Computed values

crystal	symmetry	system	functional	formation enthalpy [eV atom⁻¹]	experiment
Sr₂N (strontium subnitride)	R-3m, no. 166	-	rev-vdW-DF2	-0.7	-
bismuth zinc vanadium oxide (BiZn₂VO₆)	P-1, no. 2	-	HSEsol	-1.8	-
MoB₃ (molybdenum triboride)	R-3m, no. 166	-	GGA-PBEsol	-0.3	-
Ba2InNbO6	Fm-3m	-	r2SCAN+rVV10	-3.0	-
Tm5URu6	Immm	-	r²SCAN	-0.6	-
lithium iron oxide (Li₅Fe₇O₁₂)	C2, no. 5	-	r2SCAN+U	-1.8	-
SrAg₆Sn₂ intermetallic	P4/mmm, no. 123	-	r²SCAN	-0.2	-
yttrium nickel arsenide (Y₃Ni₄As₄)	Immm, no. 71	-	r²SCAN	-1.0	-
lead tin sulfide (Pb₄SnS₅)	R-3m, no. 166	-	r2SCAN+rVV10	-0.6	-
Hg2 P4 Si1 Sn1	I-42m, no. 121	-	HSE	0.0	-
ordered Mg₀.₅Zn₀.₅O	Pmc2₁, no. 26	-	HSE	-2.1	-
B1 Hf3 N2	Cmcm, no. 63	-	GGA-PBEsol	-1.5	-
C18 F16	P-1, no. 2	-	r2SCAN+rVV10	-0.9	-
ZnMoO₄ (zinc molybdate)	C2/m, no. 12	-	HSE	-1.8	ZnMoO4 (P-1): formation enthalpy -1139.7 kJ/mol
Ti₇Bi intermetallic	Cmmm, no. 65	without spin polarization	r2SCAN+rVV10	0.0	-
zinc zirconium nitride (ZnZr₄N₃)	P6₃/mmc, no. 194	-	r²SCAN	-1.5	-
platinum bismuth arsenide (Pt₂Bi₃As)	P2₁, no. 4	without spin polarization	r²SCAN	-0.3	-
SrMg₄Pd intermetallic	Pmma, no. 51	-	revTPSS	-0.3	-
NiGeO2	P21	-	r2SCAN+U	-1.1	-
Ba2TmCl7	P21/c	-	r2SCAN+rVV10	-2.9	-
strontium cerium copper germanide (SrCeCu₂Ge₂)	P-3m1, no. 164	-	r²SCAN	-0.6	-
TiV2O4	Cmmm	-	r2SCAN+U	-2.6	-
Cr₈Rh intermetallic	I4/mmm, no. 139	-	r²SCAN	0.0	-
As16 Be8 Pt1 Si4 Sn3	I-4, no. 82	-	r²SCAN	-0.2	-
Mn2TeO6	P42/mnm	-	r²SCAN	-1.7	-
barium tin oxide (BaSn₂O₅)	Pnma, no. 62	-	HSE	-2.0	-
Ni3ZnB2	C2/m	-	r²SCAN	-0.3	-
cubic CdMn₇O₁₂	-	-	r²SCAN	-2.0	-
Sm₂Co₅Ga₂ intermetallic	R-3m, no. 166	without spin polarization	r²SCAN	-0.1	-
BaTi₅O₁₁ (barium pentatitanate)	P2₁/c, no. 14	-	HSE	-3.2	-
B16 O48 Sn1 Sr7 Zr8	R-3, no. 148	-	r2SCAN0	-3.2	-
copper titanium oxide (Cu₆TiO₈)	I422, no. 97	-	r²SCAN	-1.2	-